Calculated properties

- tetragonal Al1 N2 Ti1 (space group I4₁/amd), substitutional Fe on the Ti site, ordered phase of the alloy: r2SCAN Bader charge of Fe 1.23 e, magnetic moment of Fe 3.29 μB, relaxation volume 0.0 Å³, shortest Fe-N distance 2.11 Å
- reaction IrCp(CO)2* → IrCp(CO)* + CO* on Ir(111) precovered with 1.2 (Cp) per nm², cell cross-section 1.61 nm^2: harmonic transition-state theory on RPBE//rev-vdW-DF2 (remark: may be too fast, as any rise to the separated fragments isn't counted) log10 of the reaction probability per collision from the gas (300 °C, if the layer doesn't block it) -0.6
- cubic Ni (space group Fm-3m), P interstitial defect, FM, at 1 bar P2, compound formation neglected: PBEsol on rescaled RPBE geometries (remark: not checked against measurements) log10 of the solubility in P atoms per host atom (100 °C) -6.8, log10 of the solubility in P atoms per host atom (400 °C) -6.0, log10 of the solubility in P atoms per host atom (800 °C) -5.6
- α-cristobalite SiO2(101) with 4.9 single silanols per nm², band of the Si-O stretch of OH bonded to Si (mixed with the motion of the slab's own bonds; 2 modes per cell) at the reacting site after the step O-HfCl3* + tBuOH → O-HfCl2(OtBu)* + HCl (earlier: HfCl4 binds at O-H and loses Cl as HCl), 1.6 nm² cell: r2SCAN+rVV10 (remark: not checked against measurements; the product may have lower forms) infrared intensity (per cell, field normal to the surface) 58 km/mol
- amorphous 3:2:1 indium-gallium-zinc oxide, In atom (bonded to 5 O; 3.98 Å from the defect) at interstitial H (charge -1; as H on metal; nearest metals In at 1.8 Å, In at 2.2 Å, Ga at 3.0 Å, Zn at 3.6 Å and In at 3.7 Å): r2SCAN (remark: such values missed their lab check, which had only other elements; a learned potential made the glass; usually not the lowest form at this charge; includes a lasting rearrangement of the glass) quadrupole coupling C_Q of ¹¹⁵In 162 MHz, field-gradient asymmetry η 0.55
- HfZrO4 (space group Pc), Al on Hf's site next to N on O's site, polar orthorhombic phase, Hf and Zr in alternate (001) planes, charge -1, spin 1/2, on the O site with 2 Hf and 1 Zr at a mean 2.11 Å, about C1 symmetry, nucleus: O with 2 Zr at 2.04 to 2.14 Å and 1 Hf at 2.13 Å, 2.89 Å from the atom with the most spin: HSE06 (remark: this charge is never the stable one) net p spin on the atom (in its PAW sphere) 0.015 electrons
- clean (10-10) surface of AlN, surface N atom (bonded to 3 Al, and to Hf of the adsorbate; 0.1 Å above the adsorbate-free surface's top heavy atom) beside intact adsorbed Hf(NMe2)4, coverage 0.59 × 10¹⁴ cm⁻²: r2SCAN ΔSCF on r2SCAN+rVV10 geometries (remark: its lab check passed, but had no case like this; partly dissociated, with a bond stretched by over 18%) core-level N 1s binding energy (from the vacuum level of the adsorbate-free surface, calibrated to one measured line) 401.44 eV, core-level N 1s binding-energy shift (relative to the substrate's own line) 0.33 eV, initial-state part of the N 1s shift (relative to the substrate's own line) 0.55 eV, final-state (screening) part of the N 1s shift (relative to the substrate's own line) -0.22 eV
- a shorted capacitor of polar (Pca21) Hf0.5Zr0.5O2 (001) between W(110) electrodes, 8 cation planes thick, ordered alloy, bcc W strained to fit the film, abrupt single-domain model, polarization counted from cubic fluorite, with Nb in place of the metal of the electrode's first plane at its top interface, polarized toward the top interface: TASK on r2SCAN+rVV10 geometries (remark: not checked against measurements) out-of-plane electric field in the film (negative if it opposes the polarization) -1.8 MV/cm
- gaseous GeCl3(NMe2), name: trichloro(dimethylamino)germane: binary-encounter-Bethe (BEB) theory on Hartree-Fock orbitals with an ωB97M-V threshold (remark: this method missed its lab check) peak total electron-impact ionization cross section 18.9 Å²
- a-InZnO (In:Zn = 2:1), O atom (bonded to 2 In and 2 Zn; 3.92 Å from the defect) at interstitial H (charge -1; as a hydroxyl; nearest metals Zn at 2.4 Å, Zn at 2.6 Å, In at 2.7 Å, In at 2.8 Å and In at 2.8 Å): HSE06 on r2SCAN geometries (remark: such values missed their lab check; a learned potential made the glass; it may ionize in a larger cell; metals trap two of the electrons, and in HSE06 such forms are almost never as stable as charge +1) quadrupole coupling C_Q of ¹⁷O 4.81 MHz
- amorphous Ga-Zn oxide (Ga:Zn = 2:1), O atom (bonded to 2 Ga and 1 Zn; 3.13 Å from the defect) at interstitial H (charge -1; as a hydroxyl; nearest metals Ga at 2.4 Å, Zn at 2.5 Å, Zn at 3.1 Å, Ga at 3.1 Å and Zn at 3.2 Å): HSE06 on r2SCAN geometries (remark: such values missed their lab check; a learned potential made the glass; it may ionize in a larger cell; metals trap two of the electrons) quadrupole coupling C_Q of ¹⁷O 3.76 MHz
- orthorhombic Si2 Ti1 (space group Cmcm), helium trapped by the silicon vacancy, energetically preferred site on the silicon sublattice, helium adjacent to 6 Ti and 6 Si: r2SCAN shortest He-Ti distance 2.58 Å, shortest He-Si distance 2.58 Å, distance of He from the nearest ideal Si site (a vacated one) 0.55 Å
- gas-phase dissociative electron attachment e⁻ + Sc(vinyl)3 → Sc(vinyl)2⁻ (rearranged) + C2H3: ωB97M-V//ωB97X-D3(BJ) (remark: not checked against measurements) thermochemical threshold energy at 0 K 3.12 eV
- an O vacancy near the interface of SiO2 on the polar faces of Al0.25Ga0.75N, 5.9 Å into the amorphous SiO2 from interface 1, the metal face, (0001), of Al0.25Ga0.75N against SiO2, total charge 0, reaction: among the atoms of Si-Si + H2, a step that breaks H-H and forms Si-H and Si-H: RPBE (remark: one path at one site in one model; may include a change elsewhere in the stack; not checked against measurements) energy of the final state relative to the neutral site alone and H2 in the gas -2.16 eV
- hexagonal B2 Ti1 (space group P6/mmm), Ir solute, chemical-potential range limited by precipitation of the pure elements or by vacancies forming spontaneously, without other compounds as competing phases: r2SCAN (remark: not checked against measurements; may not be converged with the cell's size; this route is in doubt) equilibrium activation energy of diffusion as an interstitial, from its most stable site (Ti-rich) 7.23 eV, equilibrium activation energy of diffusion as an interstitial, from its most stable site (B-rich) 9.88 eV
- GaAs (space group F-43m), interstitial F at the As core of the Lomer edge dislocation, Burgers vector 1/2⟨110⟩, line along ⟨110⟩, glide plane (001), core structure: 5/7 ring, one defect per 16.0 Å of line: HSE06 on r2SCAN geometries (remark: the same calculation in r2SCAN missed its lab check in Si; includes the potential of a charged line, which depends on the cell; the crystal between the cell's cores is strongly sheared) binding energy to the dislocation (positive if they attract, Fermi level 0.28 eV above the valence band) 1.40 eV, binding energy to the dislocation (positive if they attract, Fermi level 0.69 eV above the valence band) 1.40 eV
- gaseous SnMe3Ph, name: trimethyl(phenyl)tin: binary-encounter-Bethe (BEB) theory on G0W0 levels//ωB97X-D3(BJ) (remark: not checked against measurements) total electron-impact ionization cross section at 10 eV 0.369 Å², total electron-impact ionization cross section at 12 eV 1.88 Å², total electron-impact ionization cross section at 15 eV 5.05 Å², total electron-impact ionization cross section at 20 eV 11.6 Å², total electron-impact ionization cross section at 30 eV 20.7 Å², total electron-impact ionization cross section at 50 eV 27.4 Å²
- HCl-covered 4H-SiC(11-20) (11.2 HCl per nm², starting from the bare surface), 1.07 nm^2 surface supercell: r2SCAN+rVV10 (remark: a rebuilt layer, which a real surface needn't reach; from a provisional projection) mean ICOHP of the intact back bonds to C before the modification (lifted surface Si bonded to 2 Cl of the added atoms) -9.25 eV, mean ICOHP of the intact back bonds to C after the modification (lifted surface Si bonded to 2 Cl of the added atoms) -6.94 eV
- Ni2Si (space group Pnma), Zn migration by the vacancy mechanism, on Ni's site, paired with a vacancy of Ni, axes b < a < c, rich limits set by the pure elements or spontaneous vacancies, ignoring other compounds: optB86b-vdW on r2SCAN geometries (remark: the same calculation in r2SCAN missed its lab check; diffusion in real samples may be far faster) activation energy of diffusion with equilibrium vacancies (Ni-rich) 2.14 eV, activation energy of diffusion with equilibrium vacancies (Si-rich) 1.34 eV
- C dangling bond with three Si neighbors and an added O atom near the polar 4H-SiC/SiO₂ interface, depth 0.9 Å in the 4H-SiC, SiO₂ on C-face (000-1), interface 2: r2SCAN (remark: one site in one model; a lower structure may be missing; the same calculation in HSE06 missed its lab check) transition level above valence band of 4H-SiC (+1/0) 0.24 eV
- amorphous In-Ga-Zn oxide (In:Ga:Zn = 2:1:3), O atom (bonded to 1 In and 3 Zn at 1.94 to 2.27 Å), defect-free, quenched sample 3: r2SCAN (remark: such values missed their lab check; a learned potential made the glass) quadrupole coupling C_Q of ¹⁷O 1.02 MHz, field-gradient asymmetry η 0.79
- gaseous SiH2(OtBu), name: (tert-butoxo)dihydridosilicon: G0W0@ωB97X-D3(BJ)//ωB97X-D3(BJ) (remark: not checked against measurements) binding energy of occupied level 1 (counted from the highest, with levels of like energy grouped) 8.0 eV, binding energy of occupied level 2 (counted from the highest, with levels of like energy grouped) 10.9 eV, binding energy of occupied level 3 (counted from the highest, with levels of like energy grouped) 11.1 eV, binding energy of occupied level 4 (counted from the highest, with levels of like energy grouped) 11.5 eV, binding energy of occupied level 5 (counted from the highest, with levels of like energy grouped) 12.4 eV, binding energy of occupied level 6 (counted from the highest, with levels of like energy grouped) 13.0 eV
- protonolysis reaction SiH₂I₂(g) + CH₃C(O)OH(g) → SiHI₂OC(CH₃)(O)(g) + H₂(g): r2SCAN-D4//ωB97X-D3(BJ) reaction enthalpy at 298 K -76.9 kJ/mol
- In₂O₃ (amorphous), O atom (neighbours In at 2.07 Å (which has 5 O), In at 2.12 Å (6 O), In at 2.15 Å (6 O); 2.21 Å from the defect) at an O vacancy (charge +2; the missing O was bonded to 3 In; nearest metals In at 2.0 Å, In at 2.1 Å, In at 2.2 Å, In at 3.4 Å and In at 3.6 Å): LAK ΔSCF on r2SCAN geometries (remark: not checked against measurements; a learned potential made the glass; without the cell's charged background, about 0.2 eV higher per unit of positive charge) core-level O 1s binding-energy shift (relative to its element's mean in the defect-free film) 0.37 eV
- cubic Ba1 F2 (space group Fm-3m), fluorite structure, uniaxial tension along [100], all other stress components relaxed: r2SCAN true tensile stress (at 1% tensile strain) 0.65 GPa, true tensile stress (at 2.5% tensile strain) 1.65 GPa, true tensile stress (at 5% tensile strain) 3.37 GPa, true tensile stress (at 7.5% tensile strain) 5.13 GPa, true tensile stress (at 10% tensile strain) 6.99 GPa, true tensile stress (at 12.5% tensile strain) 8.92 GPa
- one Au adatom on strained Al(111) (εxx = εyy = +3%): transition-state theory on RPBE with r2SCAN+rVV10's prefactor (remark: not checked against measurements) rate per path of hopping in the easiest direction (25 °C) 2.1e+10 s⁻¹, rate per path of hopping in the easiest direction (100 °C) 5e+10 s⁻¹
- a-InZnO (In:Zn = 1:1), In atom (bonded to 6 O at 2.09 to 2.27 Å), quenched, defect-free, sample ID 7: r2SCAN (remark: such values missed their lab check, which had only other elements; a learned potential made the glass) quadrupole coupling C_Q of ¹¹⁵In 163 MHz, field-gradient asymmetry η 0.34
- cubic Mg1 O1 (space group Fm-3m), substitutional Cd on the Mg site, charge +1, spin 1/2, about D2h symmetry: r2SCAN on HSE06 geometries net spin on all the Cd atoms 0.12 electrons, net spin on all the Mg atoms -0.01 electrons, net spin on all the O atoms 0.89 electrons
- cubic C1 Ti1 (space group Fm-3m), argon trapped by the titanium vacancy: r2SCAN (remark: not checked against measurements; the lowest interstitial has a host atom off its site, which may take a high barrier to reach; the lone vacancy reconstructs, with host C displaced off the lattice sites) log10 of the vacancies per host atom needed to trap half of the Ar (100 °C) -63.0, log10 of the vacancies per host atom needed to trap half of the Ar (400 °C) -34.7, log10 of the vacancies per host atom needed to trap half of the Ar (800 °C) -21.5
- Pbcn GeO₂ (001) slab model (α-PbO₂ prototype, 6 cation layers, no substrate), 2×1 slab with H₂O adsorbed on both sides, 5 per 46 Å² on each, indexed to a 4.3 × 5.3 × 4.8 Å cell: r2SCAN+rVV10 (remark: the same calculation in HSE06 missed its lab check; some molecules are loosely bound and turn easily; sensitive to the arrangement of H; the k-mesh can miss a band edge) ionisation energy (from the bulk band edge, mean of both faces) 7.33 eV
- an extra Cl atom in amorphous TaC, in one cell, at the highest saddle of the easiest endless path, with nearby atoms Ta 2.36, Ta 2.39, Ta 2.44, C 2.50, C 2.50, Ta 2.86, Ta 2.97 Å away, without zero-point energy: r2SCAN (remark: not checked against measurements; a site's energy may be too low, if the glass itself settled; a most stable site has a host atom moved to another place, and a lower one may have been missed; an unconverged hop may be higher; for H in metallic glasses such barriers are mostly above the measured ones; a learned potential made the glass) activation energy of diffusion 3.91 eV
- Ga₂O₃ (amorphous), Ga atom (bonded to 5 O; 3.25 Å from the defect) at an O vacancy (charge 0; the missing O was bonded to 3 Ga; nearest metals Ga at 1.7 Å, Ga at 1.7 Å, Ga at 2.1 Å, Ga at 3.1 Å and Ga at 3.2 Å): LAK on r2SCAN geometries (remark: such values missed their lab check; a learned potential made the glass) quadrupole coupling C_Q of ⁷¹Ga 17.9 MHz